First-principles data

| formula | symmetry | theory | result |
|---|---|---|---|
| Pd₁₂PtSb₃ | P4/mmm | r²SCAN | ρλ product along the least favorable axis 45.4 ×10⁻¹⁶ Ω m² |
| BaGa₂Zn₂ | I4/mmm | r²SCAN | perceptual lightness L* 78; color coordinate a* -4; CIELAB b* -2; C* 4 |
| NaTe₂Y | R-3m | r2SCAN+SOC | Δ_SO 0.90 eV; SOC-induced valence-band spin splitting 0.00 meV; valence-band spin-splitting strength α_v 0.00 eV Å; conduction-electron spin splitting 0.00 meV; conduction band spin splitting parameter α_c 0.00 eV Å |
| In₂O₆PbZn | R3 | r2SCAN shifted to the HSE06 gap | calculated absorption threshold measured from the band-gap energy 0.54 eV; photon energy at which the direct absorption coefficient reaches 10 μm⁻¹ 3.11 eV; direct-transition absorption coefficient α(589 nm) 0.19 per μm; maximum theoretical PV efficiency for a 0.5-micrometer-thick absorber (direct absorption only) 12.8 % |